First-principles data

When the gas-phase dissociation Hf(OMe)4(OH2) → Hf(OMe)3(OH2) + OCH3 is calculated with r2SCAN-D4//ωB97X-D3(BJ) (remark: not checked against measurements), the bond dissociation energy at 0 K is 4.92 eV.
When SiMe3Cl adsorbed on GaN(0001), with OH on three in four of the top Ga atoms and H2O on the rest (undissociated, 0.95 molecules/nm²) is calculated with r2SCAN+rVV10 (remark: the slab has an unscreened polarization field; the surface is metastable, as it has a lower form; at best metastable, as a reacted form is lower in r2SCAN+rVV10), the net Bader charge on the adsorbate is 0.02 e and the vacuum level shift on adsorption is -0.41 eV.
We ran CCSD(T)//PBE0-D3(BJ) on the gas-phase reaction TaF4(OiPr) → TaF3(OiPr) + F and found that its bond dissociation enthalpy at 298 K is 590.4 kJ/mol.
When Rh(CH2CHCHCH2) adsorbed on the Rh(211) surface is calculated with rev-vdW-DF2 (remark: this method missed its lab check), the formation energy (against Rh(s), CH4(g) and H2(g)) is 2.38 eV.
We ran DFT-PBEsol on the Σ5 (210)[001] symmetric tilt grain boundary in diamond-cubic C (remark: not checked against measurements) and found that its work of separation is 9.48 J/m².
When the gas-phase dissociative ionization e⁻ + IrCp(C2H4) → Ir(C2H4) + Cp⁺ + 2 e⁻ is calculated with r2SCAN-D4//ωB97X-D3(BJ) (remark: not checked against measurements), the thermochemical threshold energy at 0 K is 12.02 eV.
When gaseous Si(OH)(OtBu)2⁺ (singlet, cation of: bis(tert-butoxo)(hydroxo)silicon) is calculated with ωB97X-D3(BJ), the shortest Si-O distance (center to ligand) is 1.555 Å, the longest Si-O distance (center to ligand) is 1.585 Å, the smallest O-Si-O angle is 118 degrees and the largest O-Si-O angle is 123 degrees.
When the etch step (*O)3Si(CH3) + HCl(g) → (*O)2SiCl(CH3) + *OH (HCl breaking the Si-O back bond) on amorphous SiO2 surface bearing 4.1 Si-CH3 groups per square nanometer (Si center with bond distances of 1.62, 1.64 and 1.67 Å to O and 1.85 Å to C before reaction, 1.62 Å bond cleaved, 1.45 nm² simulation cell) is calculated with HSE06-D3(BJ)//r2SCAN+rVV10 with a CCSD(T) cluster correction (remark: r2SCAN+rVV10 missed its lab check on barriers; a higher saddle may lie on the way; may include the release of crowding strain; one patch of a glass that a learned potential made; one site of one small amorphous model; the saddle covers only part of the step), the activation barrier (from the adsorbed state) is 1.35 eV, the transition-state energy (relative to the separated reactants) is 1.05 eV and the reverse barrier is 0.34 eV.